Computed values

- Yb2CuOsO6 (C2/m): r2SCAN+U plasma frequency 0.44 eV, rms Fermi velocity 0.23 ×10⁵ m/s, resistivity times mean free path 75.3 ×10⁻¹⁶ Ω m², lowest plasma frequency 0.28 eV, highest plasma frequency 0.52 eV, resistivity times mean free path along best axis 59.9 ×10⁻¹⁶ Ω m²
- BiAu2BaSb (P2_1/m): r2SCAN+rVV10 mean interband ε2 from 800 to 2500 nm 26
- In2Bi4S9 (P-3c1): HSE06 hybrid DFT theoretical band gap 1.26 eV
- Pt2Y3 (P-3m1): r2SCAN meta-GGA permittivity at 633 nm (ε1) -3.7, permittivity at 633 nm (ε2) 13
- Sn3AgPt4La2 (P-4m2): r2SCAN meta-GGA permittivity at 633 nm (ε1) 0.38, permittivity at 633 nm (ε2) 15
- Pr2Co14Al3 (R-3m): r2SCAN meta-GGA states at the Fermi level 0.98 per eV per atom
- Pt2Yb5 (C2/c): r2SCAN meta-GGA theoretical band gap 0.00 eV
- VLa2BaO5 (Immm): r2SCAN+U mean electron mass 1.20 electron masses
- Sn3IrRh4Sr2 (P-4m2): r2SCAN meta-GGA field gradient Vzz (Sr) -1.35 ×10²¹ V/m², field gradient's asymmetry (Sr) 0.41, quadrupole coupling size (Sr) 9.97 MHz, highest NQR line (Sr) 1.64 MHz
- Ba2MgS3 (Pnma): r2SCAN+rVV10 electron density of states mass 0.62 m_e, effective density of conduction states at 300 K 1.2e+19 per cm³, distance to the next conduction band 0.37 eV, hole mass 2.2 m_e, hole density of states mass 3.1 m_e, effective density of valence states at 300 K 1.4e+20 per cm³
- Ba2FeScAsO3 (P4/nmm): r2SCAN meta-GGA gap slope with pressure -16.4 meV/GPa, theoretical gap slope with log volume 1.35 eV, theoretical least direct gap slope with log volume 1.35 eV, log moment slope with log volume 0.45, hydrostatic bulk modulus 82.5 GPa
- TmLuS2Br2 (Pmm2): r2SCAN+rVV10 (remark: 4f levels left out) energy above hull 0.0 meV/atom, density 5.67 g/cm³